Simulation summary

Within PBEsol + spin-orbit coupling + Landauer transport, Ti solute at the Σ9 (114)[1-10] STGB in bcc W (substitutional solute on the W site, 4.69 atoms nm⁻²) (remark: the same calculation in r2SCAN missed its lab check on pure metals' clean boundaries; may not be converged) is found to have a specific resistance added to the clean boundary's of -0.040 fΩ m², a specific resistance of 1.56 fΩ m², a mean electron reflection probability of 55.7 % and a Landauer conductance per area of 0.3580 ×10¹⁵ S/m². Within r²SCAN + Landauer transport, S at the (11-24)[1-100] symmetric tilt grain boundary in hcp Ru (at interstitial sites, 1.55 atoms nm⁻² of solute) (remark: this method missed its lab check on pure metals' clean boundaries; may not be converged) is found to have a specific resistance added to the clean boundary's of -0.074 fΩ m², a specific resistance of 0.668 fΩ m², a mean electron reflection probability of 54.1 % and a Landauer conductance per area of 0.8097 ×10¹⁵ S/m². Within LAK + Landauer transport, P in the Σ17 (410)[001] symmetrical tilt grain boundary of fcc Cu (substitutional solute on the Cu site, 3.79 atoms nm⁻²) (remark: the same calculation in r2SCAN missed its lab check on pure metals' clean boundaries; may not be converged) is found to have a specific resistance added to the clean boundary's of 0.331 fΩ m², a specific resistance of 0.464 fΩ m², a mean electron reflection probability of 34.4 % and a Landauer conductance per area of 0.7422 ×10¹⁵ S/m².